First-principles data

## gas-phase dissociative electron attachment e⁻ + HfEtCl3 → HfEtCl2⁻ + Cl
ωB97M-V//ωB97X-D3(BJ) results
remark: not checked against measurements
thermodynamic threshold (T = 0 K): 4.41 eV

## the gas-phase dissociative electron attachment e⁻ + MoSCl → MoS + Cl⁻
r²SCAN-D4//ωB97X-D3(BJ) results
remark: not checked against measurements
thermodynamic threshold (T = 0 K): 0.89 eV